Task: estimate the GGA-PBE result for ScNiAl2 (Pnma, no. 62).
Answer: net magnetic moment 0.00 μB per atom

Task: estimate the GGA-PBE result for HfOS (hafnium oxysulfide) (R3m, no. 160).
Answer: net magnetic moment 0.00 μB per atom

Task: estimate the GGA-PBE result for VOF (vanadium(III) oxyfluoride) (Pmn21, no. 31).
Answer: net magnetic moment 0.67 μB per atom

Task: estimate the r²SCAN result for HfC (hafnium carbide) (P-3m1, no. 164).
Answer: net magnetic moment 0.00 μB per atom